Computed values

formula  case  functional  remark  mean on-site electrostatic potential of layer 2 with respect to that of layer 1 (layers labeled from the bottom) [mV]  mean on-site electrostatic potential of layer 3 with respect to that of layer 2 (layers labeled from the bottom) [mV]  mean on-site electrostatic potential of layer 4 with respect to that of layer 3 (layers labeled from the bottom) [mV]  mean on-site electrostatic potential of layer 5 with respect to that of layer 4 (layers labeled from the bottom) [mV]  mean on-site electrostatic potential of layer 6 with respect to that of layer 5 (layers labeled from the bottom) [mV]
a 6-layer stack of WSe2 in AbA CaC BcB CaC AbA BcB stacking  sites lettered from the bottom, anions in capitals  rev-vdW-DF2  not checked against measurements  62.3  52.3  -52.2  -53.6  -62.2